DFT results

Pd₃Sn on Si(110) | r²SCAN with HSE06 band edges (remark: this method failed its lab check) | Schottky barrier Φn 0.58 eV | Schottky barrier Φp 0.54 eV
single-layer PdS₂ on a VSe₂ electrode | r²SCAN+rVV10 | unrelaxed work of separation W_sep 0.296 J m-2 | vertical separation dz at the interface 3.14 angstrom | contact work function 5.218 eV | shift of the vacuum level caused by the 2D overlayer -0.055 eV
interface of BiScO₃ with KTaO₃ grown on KTaO₃(001) | a dielectric-dependent hybrid + spin-orbit coupling (remark: this method failed a lab check: barrier for electrons) | conduction band offset Ec(KTaO₃) − Ec(BiScO₃) -0.587 eV
GaN (space group F-43m) | DFT-r2SCAN (remark: a coarse k-mesh leaves it low) | electronic contribution to the dielectric constant 5.5 [measured: electronic permittivity 5.35 (zinc blende, single crystal, 300 K)]
Nb₄O₅(100) [P4₂/nmc] on top of BeO(112̄0) [P6₃mc] | r²SCAN+rVV10 (remark: this method failed a lab check: work of separation) | work of interfacial separation 1.56 J m-2
RhTe₂ on Ge(001) | r²SCAN with HSE06 band edges (remark: this method failed its lab check) | Schottky barrier Φn 0.67 eV | Schottky barrier Φp -0.02 eV
single-layer GaS on a RuAl(110) electrode | r²SCAN+rVV10 with HSE06 band edges (remark: this method failed a lab check: a barrier's change between two contacts, against spectra) | Schottky barrier Φn 0.879 eV | Schottky barrier Φp 2.395 eV
SiO₂(101̄0) [P3₂21] on top of NiSi₂(110) [Fm3̄m] | r²SCAN+rVV10 (remark: this method missed its lab check) | clamped-ion relative permittivity of the film in the thickness direction 2.43
PbO(100) [Pbcm] on Ca₂Si(001) [Pnma] | r²SCAN+rVV10 with HSE06 band edges | valence band offset Ev(PbO) − Ev(Ca₂Si) -2.62 eV | conduction band offset Ec(PbO) − Ec(Ca₂Si) -0.40 eV
RuGa on InGaAs₂(110) | DFT-r2SCAN | areal energy density of the interface 0.79 J m-2
VIr₃ on ZnO(101̄0) | DFT-r2SCAN | areal energy density of the interface 2.29 J m-2
film of In(101) on BeAl₂O₄(100) | r²SCAN+rVV10 with HSE06 band edges | Schottky barrier Φn 4.10 eV